Simulation summary

When a neutral Si-on-N antisite (site 1 of 2) in Hf4SiN3 (P63/mmc) (64-atom cell) is calculated with OFR2, the DOS near EF (about ±0.4 eV) is 0.336 states/eV per atom.
We ran r²SCAN on a neutral silicon monovacancy (4-fold site) in La₂Ni₄GaSi₃ (P4̄m2) (30-atom supercell) and found that its DOS near EF (about ±0.4 eV) is 0.736 states/eV per atom.
We ran HSE06 on La₄NiPt₅Mn₂Si₈ (Fmm2) and found that its DOS near EF (about ±0.4 eV) is 0.343 states/eV per atom, its spin polarisation of the electronic states near the Fermi level is 1.51 %, its largest on-site spin moment is 4.192 Bohr magnetons and its energy of mixing ΔE_mix (reference states: La₂Ni₃MnSi₄ and La₂Pt₃MnSi₄, both in space group P4̄m2) is -7.986 meV/atom.
We ran PBEsol on Ba₂CuAuAs₂ (C2/m) and found that its DOS near EF (about ±0.4 eV) is 0.193 states/eV per atom and its energy of mixing ΔE_mix (reference states: BaCuAs and BaAuAs, both in space group P63/mmc) is 2.719 meV/atom.
When the neutral antimony self-interstitial in Ti₂SbTe₂ (R3̄m) (35-atom supercell) is calculated with r2SCAN+D3(BJ)+SOC, the DOS near EF (about ±0.4 eV) is 0.703 states/eV per atom.
When Sr₂IrPtGa₄ (Pm) is calculated with LDA, the DOS near EF (about ±0.4 eV) is 0.471 states/eV per atom.
We ran HSE06 on a titanium atom occupying a hafnium lattice site in HfPtNiZn (F4̄3m) (doped with 12.5% titanium) and found that its DOS near EF (about ±0.4 eV) is 0.473 states/eV per atom.
When a neutral Nb-on-Zr antisite in ZrNb2N3 (P-6m2) (48-atom cell) is calculated with r2SCAN+rVV10, the DOS near EF (about ±0.4 eV) is 0.291 states/eV per atom.
We ran PBEsol on Mo substituting for Nb (next to 5 Nb and 3 W) in Nb4W3 (R-3m) (1 in 16) and found that its DOS near EF (about ±0.4 eV) is 0.755 states/eV per atom.
When Zr2Si (I4/mcm) is calculated with HSEsol, the DOS near EF (about ±0.4 eV) is 0.389 states/eV per atom.
We ran PBEsol on a tin atom occupying a vanadium lattice site in VWTaC₃ (P3m1) (on 1 of 4 sublattice sites) and found that its DOS near EF (about ±0.4 eV) is 0.447 states/eV per atom.
We ran rev-vdW-DF2 on a zinc atom occupying an aluminum lattice site (next to 3 Al, 8 Ru and 3 Ti) in Ti₂Ru₄PtAl₃ (Cm) (on 1 of 9 sublattice sites) and found that its DOS near EF (about ±0.4 eV) is 0.432 states/eV per atom.
When a lead atom occupying a silicon lattice site in Hf₂Si (I4/mcm) (on 1 of 8 sublattice sites) is calculated with PBEsol, the DOS near EF (about ±0.4 eV) is 0.473 states/eV per atom.
When Ti₂WMoS₈ (Pmm2) is calculated with LDA, the DOS near EF (about ±0.4 eV) is 0.575 states/eV per atom.
We ran LDA on Sn substituting for Nb in Ti2NbB4 (Immm) (1 in 5) and found that its DOS near EF (about ±0.4 eV) is 0.305 states/eV per atom.
When InGa₄P₂N₂Sb (Imm2) is calculated with SCAN+rVV10, the DOS near EF (about ±0.4 eV) is 0.157 states/eV per atom.